PdSe2/WSSe vdW heterojunction
functional: r²SCAN+rVV10 with HSE06 band edges
remark: this method failed a lab check: barrier for holes
hole barrier from the lower sheet into the upper: 0.706 eV

Si–Ge0.125Si0.875 heterointerface (substrate: Si0.75Ge0.25(001))
functional: HSE06 with spin–orbit coupling
electron barrier from the first layer into the second: 0.099 eV
hole barrier from the first layer into the second: -0.063 eV
computed first layer's gap: 0.961 eV
computed second layer's gap: 0.997 eV

Mo2N(001)/TiCoSb(100) contact
functional: r²SCAN+rVV10 with HSE06 band edges
remark: this method failed a lab check: a barrier's change between two metals on one substrate
electron barrier: 0.53 eV
hole barrier: 0.87 eV

Ni2In3(0001)/WSe2(0001) contact
functional: r²SCAN+rVV10 with HSE06 band edges
remark: this method failed a lab check: a barrier's change between two metals on one substrate
electron barrier: 0.47 eV
hole barrier: 0.94 eV

CoAl(110)/TiO2(001) (anatase structure)
functional: r²SCAN+rVV10
remark: this method failed its lab check
work of separation: 1.35 J/m²
work of adhesion (at most twice the metal's surface energy): 1.35 J/m²
contact angle: 120 degrees

P impurity in HCP Co at T = 800 K
functional: r2SCAN
free energy of segregation to grain boundaries: -0.199 eV
segregation energy at the deepest site: -0.374 eV
volume added per dissolved atom: 0.210 Å³

SnO(001)/P(010) interface
functional: r²SCAN+rVV10 with HSE06 band edges
valence offset (film less substrate): 0.11 eV
conduction offset (film less substrate): -0.04 eV

interface between Hf3Cu and a-ZrO2
functional: r²SCAN with HSE06 band edges
remark: a learned potential made the glass; doubtful
hole barrier: 4.233 eV

Sm2O2Te(103) on top of InGaSb2(112) [zincblende (110)]
functional: r²SCAN+rVV10
work of separation: 0.67 J/m²
shortest distance across: 1.93 Å
interface dipole: -0.95 eV

hexagonal La(0001) on top of CuAu3(111)
functional: r²SCAN+rVV10
work of separation: 2.93 J/m²
shortest distance across: 2.81 Å
contact potential: -1.77 eV

Co(0001)/Sc2O3(110) (bixbyite structure)
functional: r²SCAN+rVV10
spacing: 1.80 Å

P-3m1 Pr2O2S(0001) on P63/mmc WS2(0001)
functional: r²SCAN+rVV10 with HSE06 band edges
remark: 4f levels left out
valence offset (film less substrate): -0.15 eV
conduction offset (film less substrate): 2.22 eV

Pnnm RuP2(101) on F-43m InAs(100)
functional: r²SCAN+rVV10
shortest distance across: 2.25 Å
interface dipole: -0.40 eV

BeO(11-20) on top of WC(10-10)
functional: r²SCAN+rVV10
remark: an idealized interface; this method failed its lab check
inverse interface capacitance with frozen ions: 0.1 m²/F
added equivalent oxide thickness with frozen ions: 0.0 Å

YScO3–Sr0.5Pb0.5Zr0.25Hf0.75O3 heterointerface (substrate: PrScO3(001))
functional: a dielectric-dependent hybrid with spin–orbit coupling
hole barrier from the first layer into the second: -0.724 eV
computed first layer's gap: 6.354 eV
computed second layer's gap: 4.228 eV

Cu2CdSnTe4(101) on top of SnO2(110)
functional: r²SCAN+rVV10
work of separation: 1.16 J/m²
shortest distance across: 1.99 Å
interface dipole: -1.08 eV

TaSi2/Ge(111) interface
functional: r2SCAN
interface energy: 2.02 J/m²

In0.625Al0.375As0.5625P0.4375–InP heterointerface (substrate: InP(001))
functional: HSE06 with spin–orbit coupling
electron barrier from the first layer into the second: -0.238 eV
hole barrier from the first layer into the second: 0.112 eV
computed first layer's gap: 1.510 eV
computed second layer's gap: 1.384 eV

ZrCu5/In2AsP(110) interface
functional: r²SCAN with HSE06 band edges
remark: this method failed its lab check
electron barrier: -0.04 eV
hole barrier: 0.80 eV

Fm-3m ZrN(100) on P63mc BeO(11-20)
functional: r²SCAN+rVV10
remark: this method failed a lab check: work of separation
work of separation: 2.53 J/m²

Ba3GeO(010)/Ge2ON2(110) interface
functional: r²SCAN+rVV10 with HSE06 band edges
valence offset (film less substrate): 2.80 eV
conduction offset (film less substrate): -1.07 eV

Ir2Si(010) on top of Ni3Se2(01-12)
functional: r²SCAN+rVV10
work of separation: 2.15 J/m²
shortest distance across: 2.26 Å
contact potential: 0.42 eV

TiN(001)/Al2O3(0001) (corundum structure)
functional: r²SCAN+rVV10 with HSE06 band edges
electron barrier: 3.03 eV

AgGaS2(101)/AgAlS2(101) interface
functional: r²SCAN+rVV10
remark: not checked against measurements
valence offset (film less substrate): 0.27 eV
conduction offset (film less substrate): -0.67 eV

GaP0.25As0.75–In0.0625Al0.9375As0.625P0.375 heterointerface (substrate: GaAs(001))
functional: HSE06 with spin–orbit coupling
electron barrier from the first layer into the second: -0.129 eV
hole barrier from the first layer into the second: 0.603 eV
computed first layer's gap: 1.506 eV
computed second layer's gap: 1.980 eV

In0.375Al0.625As0.6875Sb0.3125/In0.5Al0.5As0.625Sb0.375 on GaSb(001)
functional: HSE06 with spin–orbit coupling
electron barrier from the first layer into the second: -0.105 eV
hole barrier from the first layer into the second: -0.017 eV
computed first layer's gap: 1.077 eV
computed second layer's gap: 0.954 eV

TaPt3/GaN(000-1) interface
functional: r2SCAN
interface energy: 1.91 J/m²

La2Hf2O7(110) on top of BaMg2P2(0001)
functional: r²SCAN+rVV10
work of separation: 0.87 J/m²
shortest distance across: 1.98 Å
interface dipole: -0.76 eV

W2B/AlGaN2(0001) interface
functional: r2SCAN
interface energy: 2.54 J/m²

epitaxial SrTiO3 on top of Ge(001), with 4 added O atoms
functional: r²SCAN+rVV10
remark: it rests on a soft mode; an idealized interface; not checked against measurements
inverse interface capacitance with relaxed ions: 9.2 m²/F
added equivalent oxide thickness with relaxed ions: 3.2 Å

AgZn/AlGaN2(0001) interface
functional: r²SCAN with HSE06 band edges
remark: this method failed its lab check
electron barrier: 1.61 eV
hole barrier: 2.58 eV

PtSb(10-10)/SiO2(100) [P4_12_12] contact
functional: r²SCAN+rVV10 with HSE06 band edges
remark: this method failed a lab check: a barrier's change between two metals on one substrate
electron barrier: 3.66 eV
hole barrier: 3.89 eV